Calculated properties

Task: estimate the PET-OMat-S (machine-learned potential) result for PbFeBe₄ (No. 216).
Answer: average volume per atom 10.7 Å^3/atom

Q: What does r²SCAN give for Ni₅CoS₈ (No. 216) (+1.6% strain applied along the [110] axis)?
A: The average volume per atom is 14.7 Å^3/atom.

Task: estimate the PBEsol result for Cd3ZnHg2O6 (C2/c).
Answer: average volume per atom 14.4 Å^3/atom

Q: What does MACE-MPA-0 (machine-learned potential) give for YbPtAs (P-62m) (at 6 GPa)?
A: The average volume per atom is 18.1 Å^3/atom.